DFT results

Task: estimate the r2SCAN result for RuIr [P4/mmm].
Answer: density of states within about 0.2 eV of the Fermi energy 0.853 states/eV per atom and average electron speed at the Fermi level 7.354 10⁵ m/s

Task: estimate the PBE result for LaZn [Pm-3m] (-1% biaxial strain in the (110) plane).
Answer: density of states within about 0.2 eV of the Fermi energy 0.989 states/eV per atom and average electron speed at the Fermi level 4.483 10⁵ m/s